PBE run on Cu2ZnSnS4 [I-4], under uniaxial strain of +0.8% in the [001] direction finished: E_strained − E_unstrained = 0.188 meV atom⁻¹, applied uniaxial stress (σ > 0 for tension) = 0.400 GPa
PET-OMat-S (machine-learned potential) run on InAlN2 [P3m1], (0001) plane strained biaxially by +3% finished: E_strained − E_unstrained = 20.15 meV atom⁻¹, average in-plane stress (tensile positive) = 7.742 GPa
PET-OMat-S (machine-learned potential) run on Co2WMoO8 [P2], under uniaxial strain of -3.6% in the [100] direction finished: E_strained − E_unstrained = 6.435 meV atom⁻¹, applied uniaxial stress (σ > 0 for tension) = -5.023 GPa
MACE-MPA-0 (machine-learned potential) run on HfZr2TiO8 [P2], sheared by +1.5% between the [010] and [001] axes finished: E_strained − E_unstrained = 0.380 meV atom⁻¹, tangential stress = 0.584 GPa
GFN1-xTB (tight binding) run on GeSi2 [P-3m1], (0001) plane strained biaxially by +2.4% finished: E_strained − E_unstrained = 12.70 meV atom⁻¹, average in-plane stress (tensile positive) = 3.562 GPa
r2SCAN run on GeSi5N8 [Pm], -3.6% biaxial strain in the (100) plane finished: E_strained − E_unstrained = 44.60 meV atom⁻¹, average in-plane stress (tensile positive) = -19.21 GPa
PET-OMat-S (machine-learned potential) run on Li4BaN2 [I41/amd], -0.5% biaxial strain in the (110) plane finished: E_strained − E_unstrained = 0.235 meV atom⁻¹, average in-plane stress (tensile positive) = -0.476 GPa
PBE run on SiGeN2O [Cc], +2% uniaxial strain along [100] finished: E_strained − E_unstrained = 3.320 meV atom⁻¹, applied uniaxial stress (σ > 0 for tension) = 4.171 GPa